Computed values

Compound; Symmetry; Case; Functional; Remark; In 3d binding energy shift with respect to the corresponding site in the pristine bulk [eV]; In 3d XPS chemical shift vs. the mean of all indium sites in the defect-free crystal [eV]; Initial-state term of ΔEB(In 3d) (defective minus perfect crystal, same site) [eV]; Core-hole screening component of the indium 3d XPS chemical shift vs. the same crystallographic site in the defect-free crystal [eV]
InGaZnO₄; P2/m; point defect F_{O}, Ga and Zn ordered in rows, charge +1, on the O site with 1 Zn at 1.98 Å and 3 In at 2.15 to 2.17 Å, atom: In with 5 O at 2.12 to 2.21 Å and 1 F at 2.31 Å, 2.3 Å from the defect; r²SCAN ΔSCF; such values missed their lab check, which had only other elements; 0.63; 0.61; 0.61; 0.02